When In3GaSb2As2 (space group R3m) is calculated with DFT-PBE, the ρ is 5.322 g/cm³, the mean distance to the closest neighbouring atom is 2.684 angstrom, the lattice constant a is 4.466 angstrom, the c is 87.55 angstrom and the average distance from the Sb site to its 4 nearest neighbors is 2.792 angstrom.